First-principles data

Formula & Space group & Case & Theory & Result \\
\hline
Sc4AgCu & P4/mmm & (110) surface, 4.6 Å film & DFT-PBEsol & calculated band-gap energy 0.0 eV \\
GaPd₄Ba₂Sb₃ & P4̄m2, tetragonal & - & DFT-PBEsol & electronic density of states near the Fermi level (within about 0.4 eV) 0.539 states/eV per atom \\
ScLu₃H₄O₄Se₄ & Cm, monoclinic & - & AM05 & reciprocal of the direction-averaged inverse hole effective mass 0.682 m_e \\
MgGaAlO4 & C2/m & neutral Ga vacancy, 42-atom cell & DFT-r2SCAN & net spin magnetic moment per cell 3 μB; maximum atom-resolved spin moment 0.637 μB \\